First-principles data

compound, space group, case, functional, remark, result
Nb2TiVS8, Cm, +1% biaxial strain in the (001) plane, HSE, -, calculated E_gap 0.0 eV
ordered Hf0.5Zr0.5TaSi2, "Pmm2, no. 25", "biaxial ε∥ = -2%, (001) plane", GGA-PBE, doubtful, energy relative to the unstrained structure 6.297 meV atom⁻¹